DFT results

YInCO (R-3m, #166)
functional: GGA-PBEsol
wavenumber of the lowest-lying optical phonon at the Brillouin zone centre (negative if imaginary): 64.74 cm⁻¹

CdZn4SeTe4 (Cm, #8), +3.6% shear strain between [0001] and [1-100]
functional: HSE06@PBE
theoretical electronic band gap: 1.07 eV

Ti3PtS8 (P-3m1)
functional: r2SCAN+D3(BJ)
enthalpy of formation: -1.30 eV per atom

Ti3Co5 (P4/mmm)
functional: PET-OMat-S (machine-learned potential)
single-crystal elastic constant C44: 70.77 GPa
ν (Hill average): 0.316
longitudinal sound velocity vl (polycrystalline): 5.830 km/s
polycrystalline transverse sound velocity: 3.027 km/s
Debye temperature from elastic constants: 432.9 K

La4AgSe7 (C2/m)
functional: GGA-PBEsol
density of states N(E) averaged over approximately EF ± 0.4 eV: 0.083 states/eV per atom

BaLa5Se8 (I-4, #82)
functional: r2SCAN+D4
enthalpy of formation: -2.35 eV per atom

RbIn2TiCl6 (R3, #146), +0.75% biaxial strain in the (0001) plane
functional: MACE-MPA-0 (machine-learned potential)
volume per atom: 33.1 Å³ per atom

SnO (Pca21)
functional: r2SCAN+rVV10
electron band mass: 0.48 m_e